First-principles data

crystal & system & method & remark & C_Q (e²qQ/h) of ¹⁷O [MHz] \\
\hline
InGaZnO4 with an amorphous structure & O atom (bonded to 1 In, 1 Ga and 1 Zn; 2.82 Å from the defect) at interstitial H (charge +1; as a hydroxyl; nearest metals In at 2.5 Å, In at 2.7 Å, In at 2.7 Å, Ga at 2.7 Å and Ga at 2.8 Å) & LAK on r2SCAN geometries & such values missed their lab check; a learned potential made the glass & 4.10 \\